crystal; space group; case; functional; remark; result
NbMoN2; Pmm2; neutral Nb-on-Mo antisite, 32-atom cell; PBEsol; -; D(E) averaged from about 0.4 eV below to about 0.4 eV above EF 0.363 states/eV per atom
ScAgSn intermetallic; P31m; In-on-Sn substitution (In_Sn) (next to 6 Ag and 3 Sc), 1 in 9; LDA; -; D(E) averaged from about 0.4 eV below to about 0.4 eV above EF 0.356 states/eV per atom
CuZnO2 (copper zinc oxide); P3m1; F-on-O substitution (F_O) (site 2 of 6), 1 in 18; r²SCAN; -; D(E) averaged from about 0.4 eV below to about 0.4 eV above EF 0.600 states/eV per atom
La3Al11; C2/m; neutral Al vacancy (12-fold site), 28-atom cell; r²SCAN; -; D(E) averaged from about 0.4 eV below to about 0.4 eV above EF 0.321 states/eV per atom
fluorite-type CoSi2; -; Ga-on-Si substitution (Ga_Si), 1 in 16; LDA; -; D(E) averaged from about 0.4 eV below to about 0.4 eV above EF 0.413 states/eV per atom
TiTa4VC4 (titanium tantalum vanadium carbide); C2/m; -; LAK; -; D(E) averaged from about 0.4 eV below to about 0.4 eV above EF 0.267 states/eV per atom
WNbSe3Te; P3m1; neutral W-site vacancy (V_W), 24-atom cell; rSCAN; -; D(E) averaged from about 0.4 eV below to about 0.4 eV above EF 0.586 states/eV per atom
HfPtSSe3; P3m1; I-on-Se substitution (I_Se) (site 1 of 3), 1 in 12; LDA; -; D(E) averaged from about 0.4 eV below to about 0.4 eV above EF 0.227 states/eV per atom
NbMoSe3Te; P3m1; neutral Nb interstitial, 24-atom cell; LAK; doubtful: the average over energy may be far from the value at the Fermi level itself, and can even change the other way; D(E) averaged from about 0.4 eV below to about 0.4 eV above EF 0.492 states/eV per atom
PtZn2 intermetallic; Fm-3m; -; r²SCAN; -; D(E) averaged from about 0.4 eV below to about 0.4 eV above EF 0.299 states/eV per atom
SnGeSb2; P-3m1; -; r²SCAN; -; D(E) averaged from about 0.4 eV below to about 0.4 eV above EF 0.436 states/eV per atom
WSiC2; P3m1; -; PBE; -; D(E) averaged from about 0.4 eV below to about 0.4 eV above EF 0.391 states/eV per atom
HfTiN2 (hafnium titanium nitride); P-3m1; -; r²SCAN; -; D(E) averaged from about 0.4 eV below to about 0.4 eV above EF 0.363 states/eV per atom
Cu2SnBi intermetallic; P-6m2; -; PBE; doubtful; D(E) averaged from about 0.4 eV below to about 0.4 eV above EF 0.372 states/eV per atom
Mn; Fm-3m; -; optB88-vdW; doubtful; D(E) averaged from about 0.4 eV below to about 0.4 eV above EF 1.528 states/eV per atom
Nb3CN2; Amm2; -; r2SCAN+SOC; doubtful: the average over energy may be far from the value at the Fermi level itself, and can even change the other way; D(E) averaged from about 0.4 eV below to about 0.4 eV above EF 0.398 states/eV per atom
Hf4ZrN5 (hafnium zirconium nitride); I4/m; -; PBEsol; -; D(E) averaged from about 0.4 eV below to about 0.4 eV above EF 0.295 states/eV per atom
orthorhombic Mo2C; -; -; optB88-vdW; -; D(E) averaged from about 0.4 eV below to about 0.4 eV above EF 0.589 states/eV per atom
Sr3Zn4Sb4; C2/m; neutral Sb vacancy (6-fold site), 33-atom cell; PBEsol; -; D(E) averaged from about 0.4 eV below to about 0.4 eV above EF 0.304 states/eV per atom
ZrTa4C5 (zirconium tantalum carbide); R-3m; Cl-on-C substitution (Cl_C) (site 2 of 3), 1 in 20; r2SCAN+SOC; -; D(E) averaged from about 0.4 eV below to about 0.4 eV above EF 0.284 states/eV per atom
rutile RhO2; -; Al-on-Rh substitution (Al_Rh), 1 in 8; r²SCAN; -; D(E) averaged from about 0.4 eV below to about 0.4 eV above EF 0.522 states/eV per atom
CoAg intermetallic; P4/mmm; -; RPBE; -; "D(E) averaged from about 0.4 eV below to about 0.4 eV above EF 1.016 states/eV per atom; electron spin polarization in an energy window around EF -72.79 %; maximum atom-resolved spin moment 1.814 μB"
Mo2GaC MAX phase; P63/mmc; -; PBE; -; D(E) averaged from about 0.4 eV below to about 0.4 eV above EF 0.570 states/eV per atom
Ti4Co7Ge6 (titanium cobalt germanide); Im-3m; neutral Ti-site vacancy (V_Ti), 34-atom cell; PBEsol; -; D(E) averaged from about 0.4 eV below to about 0.4 eV above EF 0.633 states/eV per atom
Co2CuAg intermetallic; P-6m2; -; PBE+rVV10L; -; "D(E) averaged from about 0.4 eV below to about 0.4 eV above EF 1.025 states/eV per atom; electron spin polarization in an energy window around EF -68.39 %; maximum atom-resolved spin moment 1.786 μB"
AlB2-type NbB2; -; Mo-on-Nb substitution (Mo_Nb), 1 in 8; PBEsol; -; D(E) averaged from about 0.4 eV below to about 0.4 eV above EF 0.322 states/eV per atom
MgSi (magnesium silicide); P-1; Pb-on-Mg substitution (Pb_Mg) (site 2 of 3), 1 in 18; PBE; -; D(E) averaged from about 0.4 eV below to about 0.4 eV above EF 0.271 states/eV per atom
NbPt2Se6; P-3m1; -; rev-vdW-DF2; -; D(E) averaged from about 0.4 eV below to about 0.4 eV above EF 0.353 states/eV per atom
WTiSe4 (tungsten titanium selenide); P-6m2; Nb-on-W substitution (Nb_W), 1 in 4; GFN1-xTB (tight binding); doubtful: it relaxed to a cell whose proportions differ from the given one's by over 8%; D(E) averaged from about 0.4 eV below to about 0.4 eV above EF 0.782 states/eV per atom
Pt2Al3 intermetallic; P-3m1; neutral Pt antisite on the Al site (Pt_Al) (11-fold site), under -0.8% of biaxial strain in the (0001) plane, 45-atom cell; r²SCAN; -; D(E) averaged from about 0.4 eV below to about 0.4 eV above EF 0.208 states/eV per atom
Ta2Si (tantalum silicide); Ibam; Nb-on-Ta substitution (Nb_Ta), under -1% of biaxial strain in the (100) plane, 6.25% Nb; LDA; -; D(E) averaged from about 0.4 eV below to about 0.4 eV above EF 0.593 states/eV per atom
La5Bi3 intermetallic; P6_3/mcm; Sn-on-Bi substitution (Sn_Bi), 16.7% Sn; PW91; -; D(E) averaged from about 0.4 eV below to about 0.4 eV above EF 1.041 states/eV per atom